Computed values

At the r²SCAN+rVV10 level, Tl₂SbBr₅ in C2, No. 5 shows a splitting of the top two valence bands of 0.42 eV.

At the r²SCAN+rVV10 shifted to the HSE06 gap level, LiAlN₄H₈ in P2₁/c, No. 14 shows a refractive index at 589 nm nearly normal to the ab plane of 1.59, a refractive index at 589 nm in a direction 6° from the a axis of 1.60 and a nb(589 nm) of 1.61.

At the r²SCAN level, intermetallic ZrTa₁₄W in Cmmm, No. 65 shows a 4d-projected local density of states at the Fermi level per eV per zirconium atom of 1.34, a 5d-projected local density of states at the Fermi level per eV per tantalum atom of 1.08 and a 5d-projected local density of states at the Fermi level per eV per tungsten atom of 0.62.

According to r²SCAN+U shifted to the HSE06 gap, NiRhTaO₆ (nickel rhodium tantalum oxide) in P4₂nm, No. 102 has a n⊥c (λ = 589 nm) of 2.55 and a n (E ∥ c, λ = 589 nm) of 3.14.